First-principles data

Ba3Ir3Al2 (space group P-62m); vdW-DF3-opt2; formation energy -0.2 eV/atom
Sc7O8 (space group No. 225), spin-orbit: if heavy; DFT (r2SCAN); r2SCAN resistivity of a square wire of width 8 nm at 300 K, including any spin-orbit correction 42.1 uOhm cm
Ba9Cd4Sb8Te (space group No. 55); r2SCAN+rVV10; B_0 33 GPa
Ca2CuTa3N6 (space group No. 166); r2SCAN+rVV10, from the optical spectrum; conduction-electron plasma energy 4.24 eV